{"compound": "near-interface Si dangling bond with two O and one Si back-bonds at SiO2 on Si(001) (model 2)", "system": "0.9 Å into the amorphous SiO2 from interface 1, total charge 0, reaction: Si• + H2 → Si-H + H", "method": "r2SCAN+rVV10", "remark": "one path at one site in one model; the same calculation in HSE06 missed its lab check", "forward barrier [eV]": 0.87}
{"compound": "Si DB with three C nearest neighbours near the interface of SiO2/4H-SiC, polar faces", "system": "0.8 Å into the 4H-SiC from interface 1, the Si face, (0001), of 4H-SiC against SiO2, total charge 0, reaction: Si• + H2O → Si-OH + H", "method": "r2SCAN+rVV10", "remark": "one path at one site in one model; the released atom ends up bonded, not free; not checked against measurements", "forward barrier [eV]": 1.17, "reverse barrier [eV]": 2.65, "reaction energy (final less initial state) [eV]": -1.47}